formula; space group; system; method; work function [eV]
Au2SiTe4; -; thin film exposing the (101) face, thickness ≈ 10 Å, indices referred to the ordered cell, Se substituted for the outermost Te; HSE06; 5.4
Ta3W; -; thin film exposing the (110) face, approx. thickness 9 Å, Mo instead of the outermost W; HSE06; 4.8
Ti2TaSi2; P4/mbm; (101) surface, 9.0 Å film; r²SCAN; 3.9
scandium(II) oxide (11-20) surface; R-3m; t_film = 4.9 Å; r²SCAN; 2.9
ScAuZnAl (110) surface; F-43m; t_film = 11.4 Å; optB88-vdW; 4.4
SrPt2CuSi2; -; thin film exposing the (10-10) face, thickness ≈ 11 Å, indices referred to the ordered cell, Ni substituted for the outermost Pt; r²SCAN; 4.4
PtAg; -; thin film exposing the (110) face, thickness ≈ 8 Å, indexed as {100} in the underlying cubic cell; BEEF-vdW; 5.0
MoRh2 (001) surface; Pnma; t_film = 8.2 Å; HISS; 4.2
Mo2RuCu (110) surface; P4mm; t_film = 4.5 Å; LDA; 4.9
IrPtSi (110) surface; F-43m; t_film = 11.9 Å; vdW-DF; 5.0
Cu5Sb (010) surface; C2/m; t_film = 5.6 Å; HSE06; 4.5
Zr4GeC2As; -; thin film exposing the (11-20) face, film thickness ~8 Å; HSE06; 3.5